Simulation summary

Q: What does HSE06 give for interstitial Co in zinc-blende GaAs [F-43m] (charge +1, spin 1, about Td symmetry, nucleus: As with 4 Ga at 2.45 to 2.46 Å, 6.34 Å from the atom with the most spin, mean of 24 alike) (remark: the isotropic part lacks core polarization; in a test radical the isotropic part was over 25% off the all-electron value)?
A: The principal ⁷⁵As hyperfine value (smallest in size) is 1.21 MHz, the principal ⁷⁵As hyperfine value (middle in size) is 1.26 MHz and the principal ⁷⁵As hyperfine value (largest in size) is 1.89 MHz.